Formula & Space group & Functional & K$_{0}$ [GPa] \\
\hline
Sr$_{4}$Pt$_{2}$Pd & R$\bar{3}$m, rhombohedral & r²SCAN & 45 \\
Co$_{2}$Pt$_{2}$Ni$_{3}$ & R$\bar{3}$m, rhombohedral & EAM (force field) & 183 \\
Sr2Na4Se3S & Cm & SevenNet-0 (machine-learned potential) & 30 \\
In$_{4}$Al$_{4}$N$_{2}$As$_{3}$P$_{3}$ & Cm, monoclinic & PET-MAD-S 1.6 (machine-learned potential) & 77 \\